DFT results

gas-phase dissociative electron attachment e⁻ + BH2(tBu) → BH(tBu) + H⁻ / PBE0-D3(BJ)//ωB97X-D3(BJ) (remark: not checked against measurements) / thermochemical threshold at 0 K: 3.69 eV
the aqueous cleavage of the Ge-H bond of GeH(SiH3)(OH)-H (a cluster model of SiGe) by F⁻, 3 further explicit waters, etchant at 1 mol/L, associative path / DLPNO-CCSD(T)/CBS//B3LYP-D4 plus ωB97M-V/SMD solvation (remark: this method missed its lab check; no saddle was found, so a constrained structure stands in for it) / ΔG of TS1 for Ge-F bond formation at 25 °C with respect to the separate reactants: 70.8 kJ/mol / Gibbs free energy of TS2 (Ge–H bond cleavage) relative to the separated reactants at 25 °C: 165.1 kJ/mol